compound & symmetry & functional & remark & formation energy referenced to the P2/m phases of Mg3Y4Co2 and Mg3Lu4Co2 [meV atom⁻¹] \\
\hline
Mg-Y-Lu-Co compound Mg3Y2Lu2Co2 & P2/m, No. 10 & OFR2 & doubtful: it includes the strain energy of another functional's geometry & 9.649 \\
Mg-Y-Lu-Co compound Mg3YLu3Co2 & Pm, No. 6 & OFR2 & doubtful: it includes the strain energy of another functional's geometry & 5.552 \\